| Compound | Space group | Theory | Result |
|---|---|---|---|
| SmNi3Zn2 | P6/mmm | PBE | crystallographic density Dx 8.35 g/cm³; DOS at EF 0.55 per eV per atom |
| CuHgInI6 | C2 | r²SCAN+rVV10 | formation energy from the elements -0.38 eV/atom |
| TlBi3O4Cl2 | P4/mmm | HSE06 | calculated bandgap energy 0.86 eV |
| Li3CuS2 | Pn-3m | r²SCAN+rVV10 | average volume per atom 14.5 Å³/atom |